Simulation summary

At the MACE-MPA-0 (machine-learned potential) level, Cu3P2 (P-4m2) shows an E_f of 0.11 eV per atom. According to DFT-r2SCAN, Sc3GaAl2N6 (P3m1) has an E_f of -1.51 eV per atom. At the DFT-PBEsol level, Mo3Cu (Cmmm) shows an E_f of 0.15 eV per atom. At the DFT-HSE06 level, orthorhombic CdB2C2 (Pnnm) (remark: doubtful: it includes the strain energy of another functional's geometry) shows an E_f of 0.26 eV per atom. At the vdW-DF2 level, tetragonal MoZn2Ga (P4/mmm) shows an E_f of 0.12 eV per atom. At the DFT-PBEsol level, tetragonal CsMg4As3 (P4/mmm) shows an E_f of -0.65 eV per atom. According to PET-OMat-S+D3(BJ) (machine-learned potential), tetragonal NaBeP (P4/nmm) has an E_f of -0.48 eV per atom. At the DFT-r2SCAN level, rhombohedral Al5N2P3 (R3m) shows an E_f of -0.74 eV per atom. According to DFT (LDA), monoclinic Sr2ZnGe3 (Cm) (remark: doubtful: it includes the strain energy of another functional's geometry) has an E_f of -0.48 eV per atom. According to vdW-DF3-opt1, Y3Zr3Sb2As4 (P-1) has an E_f of -1.22 eV per atom. At the SCAN level, ScZrF6 (Fm-3m) (remark: doubtful: it includes the strain energy of another functional's geometry) shows an E_f of -3.94 eV per atom. At the DFT-HSE06 level, rhombohedral Fe2Pd2Al (R-3m) shows an E_f of -0.52 eV per atom. At the r2SCAN+SOC level, tetragonal BaAgAl6 (P4/mmm) shows an E_f of -0.19 eV per atom. According to DFT (LDA), Zr2Rh6B (Fm-3m) has an E_f of -0.87 eV per atom. At the DFT-PBEsol level, Cd2Hg4STe5 (P3m1) shows an E_f of -0.22 eV per atom. According to DFT (LDA), tetragonal Ta3RuCd2 (P4/mmm) has an E_f of 0.10 eV per atom. At the rMS-RPBEl level, chalcopyrite MgSiAs2 (I-42d) shows an E_f of -0.34 eV per atom. According to DFT-r2SCAN, cubic CsKRbIrH6 (F-43m) has an E_f of -0.44 eV per atom. According to optB88-vdW, ZrGeO4 (I41/amd) has an E_f of -2.74 eV per atom. According to PET-OMat-S (machine-learned potential), monoclinic In2AlGaN3Sb (Pm) has an E_f of -0.10 eV per atom. According to DFT (LDA), HfPtTi2S8 (P3m1) has an E_f of -1.28 eV per atom. At the DFT (LDA) level, monoclinic BaCO3 shows an E_f of -2.62 eV per atom. Measurements on BaCO3 (witherite, Pnma) find a formation enthalpy of -1213 kJ/mol. At the DFT-PBEsol level, triclinic NaAg2BiBr4Cl2 (P1) shows an E_f of -0.88 eV per atom. According to DFT-r2SCAN, ZrTiIr (Imma) has an E_f of -0.85 eV per atom. At the DFT-PBEsol level, Cu4Al (Cmmm) shows an E_f of 0.13 eV per atom. At the TPSS level, HfAl5 (Cmmm) shows an E_f of -0.21 eV per atom. According to DFT-r2SCAN, hexagonal MgAg3 (P63/mmc) has an E_f of -0.12 eV per atom. At the DFT-HSE06 level, tetragonal Ta2WB2 (P4/mbm) (remark: doubtful: it includes the strain energy of another functional's geometry) shows an E_f of -0.79 eV per atom. According to LAK, tetragonal Ta2VMo3 (P4/mmm) has an E_f of -0.14 eV per atom. At the DFT-r2SCAN level, rhombohedral CdSnCl6 (R-3) shows an E_f of -1.18 eV per atom. At the optB88-vdW level, monoclinic CsRbAl2S4 (C2) shows an E_f of -1.63 eV per atom. At the DFT-HSE06 level, tetragonal Zr2Si2TeSe (P4mm) shows an E_f of -1.06 eV per atom.